[harmonic transition-state theory on RPBE//rev-vdW-DF2] decomposition of MoOBr₃* into MoBr₃* and O* over the Mo/Si-terminated (110) facet of MoSi₂ in its tetragonal phase (remark: no saddle, as the path falls straight to the products): log10 of the forward rate constant in s⁻¹ (200 °C) = 4.7, log10 of the forward rate constant in s⁻¹ (300 °C) = 6.0, log10 of the forward rate constant in s⁻¹ (400 °C) = 7.0, log10 of the backward rate constant in s⁻¹ (300 °C, per site at unit coverages) = 8.1
[harmonic transition-state theory on optB88-vdW//rev-vdW-DF2] elementary step *NiCl₂ + *Al → *AlCl + *NiCl on the Al–Ni-terminated (110) surface of NiAl (remark: the same calculation in rev-vdW-DF2 missed its lab check on barriers; a lower minimum lies just before the saddle): log10 of the forward rate constant in s⁻¹ (200 °C, per site at unit coverages) = 11.4, log10 of the forward rate constant in s⁻¹ (300 °C, per site at unit coverages) = 11.6, log10 of the forward rate constant in s⁻¹ (400 °C, per site at unit coverages) = 11.7
[harmonic transition-state theory on r²SCAN+rVV10//rev-vdW-DF2] elementary step *Al(CH₃)₂ + *MoO₂I₂ → *Al(CH₃)₂I + *MoO₂I on the Mo(321) surface (remark: the same calculation in rev-vdW-DF2 missed its lab check on barriers; the barrier may be too low, as DFT didn't follow the whole path; only an estimate, as no saddle converged): log10 of the forward rate constant in s⁻¹ (200 °C, per site at unit coverages) = 6.7, log10 of the forward rate constant in s⁻¹ (300 °C, per site at unit coverages) = 7.6, log10 of the forward rate constant in s⁻¹ (400 °C, per site at unit coverages) = 8.3
[harmonic transition-state theory on optB88-vdW//rev-vdW-DF2] reaction of Al(CH₃CH(CH₂)CH₃)3* with TiBr₄* to form Al(CH₃CH(CH₂)CH₃)3Br* and TiBr₃* on Al-terminated Al₃Ti(110) (remark: the same calculation in rev-vdW-DF2 missed its lab check on barriers; the program warned about an electronic state): log10 of the forward rate constant in s⁻¹ (200 °C, per site at unit coverages) = 8.9, log10 of the forward rate constant in s⁻¹ (300 °C, per site at unit coverages) = 9.7, log10 of the forward rate constant in s⁻¹ (400 °C, per site at unit coverages) = 10.3, log10 of the backward rate constant in s⁻¹ (300 °C, per site at unit coverages) = 9.0
[harmonic transition-state theory on r²SCAN+rVV10//rev-vdW-DF2] the reaction CH3CH(CH3)OH* → CH3C(CH3)OH* + H* on Ru(0001) precovered with 1.9 (EtCp) per nm², 1.59 nm² cell (remark: the same calculation in rev-vdW-DF2 missed its lab check on clean surfaces' barriers; may be too fast, as any rise to the separated fragments isn't counted): log10 of the forward rate constant in s⁻¹ (200 °C) = 2.5, log10 of the forward rate constant in s⁻¹ (300 °C) = 4.2, log10 of the forward rate constant in s⁻¹ (400 °C) = 5.4
[harmonic transition-state theory on RPBE//rev-vdW-DF2] the reaction H2O2* → OOH* + H* on Ir(111) (remark: further bonds break past the saddle): log10 of the forward rate constant in s⁻¹ (200 °C) = 7.6, log10 of the forward rate constant in s⁻¹ (300 °C) = 8.4, log10 of the forward rate constant in s⁻¹ (400 °C) = 9.0, log10 of the backward rate constant in s⁻¹ (300 °C, per site at unit coverages) = 7.4, log10 of the reaction probability per collision from the gas (300 °C) = -6.9
[harmonic transition-state theory on optB88-vdW//rev-vdW-DF2] surface decomposition of CHC* to C2* + H* on the Si termination of NiSi₂(111) (remark: the same calculation in rev-vdW-DF2 missed its lab check on barriers): log10 of the forward rate constant in s⁻¹ (200 °C) = 0.4, log10 of the forward rate constant in s⁻¹ (300 °C) = 2.7, log10 of the forward rate constant in s⁻¹ (400 °C) = 4.2, log10 of the backward rate constant in s⁻¹ (300 °C, per site at unit coverages) = 5.7
[harmonic transition-state theory on RPBE//rev-vdW-DF2] loss of one H atom from adsorbed CH₃CCH to the surface, forming CH₂CCH* and H*, on Al-terminated CuAl₂(001) (θ phase): log10 of the forward rate constant in s⁻¹ (200 °C) = 0.5, log10 of the forward rate constant in s⁻¹ (300 °C) = 2.6, log10 of the forward rate constant in s⁻¹ (400 °C) = 4.0, log10 of the backward rate constant in s⁻¹ (300 °C, per site at unit coverages) = 5.1, log10 of the reaction probability per collision from the gas (300 °C) = -1.1
[harmonic transition-state theory on r²SCAN+rVV10//rev-vdW-DF2] H-transfer step from adsorbed CCHCHCHC to the Rh(211) surface, CCHCHCHC* → CCHCHCC* + H* (remark: the same calculation in rev-vdW-DF2 missed its lab check on barriers; the slab's lower magnetic state isn't used): log10 of the forward rate constant in s⁻¹ (200 °C) = 4.3, log10 of the forward rate constant in s⁻¹ (300 °C) = 5.9, log10 of the forward rate constant in s⁻¹ (400 °C) = 7.0, log10 of the backward rate constant in s⁻¹ (300 °C, per site at unit coverages) = 6.9
[harmonic transition-state theory on optB88-vdW//rev-vdW-DF2] CHOH(ads) → CH(ads) + OH(ads) on C54-phase TiSi₂(111) with Si termination (remark: the same calculation in rev-vdW-DF2 missed its lab check on barriers): log10 of the forward rate constant in s⁻¹ (200 °C) = 10.2, log10 of the forward rate constant in s⁻¹ (300 °C) = 10.7, log10 of the forward rate constant in s⁻¹ (400 °C) = 11.1, log10 of the backward rate constant in s⁻¹ (300 °C, per site at unit coverages) = -3.7
[harmonic transition-state theory on RPBE//rev-vdW-DF2] reaction Sc(Cp)* → Sc* + (Cp)* on Sc/Si-terminated ScSi(010) (axes c < a < b) (remark: the program warned about an electronic state; DFT didn't follow the whole path): log10 of the forward rate constant in s⁻¹ (200 °C) = -1.9, log10 of the forward rate constant in s⁻¹ (300 °C) = 0.7, log10 of the forward rate constant in s⁻¹ (400 °C) = 2.5, log10 of the backward rate constant in s⁻¹ (300 °C, per site at unit coverages) = 8.0
[harmonic transition-state theory on r²SCAN+rVV10//rev-vdW-DF2] the reaction CHNH* → HCN* + H* on Si-terminated PtSi(011) (axes b < a < c) (remark: the same calculation in rev-vdW-DF2 missed its lab check on barriers): log10 of the forward rate constant in s⁻¹ (200 °C) = -0.9, log10 of the forward rate constant in s⁻¹ (300 °C) = 1.8, log10 of the forward rate constant in s⁻¹ (400 °C) = 3.7, log10 of the backward rate constant in s⁻¹ (300 °C, per site at unit coverages) = -0.3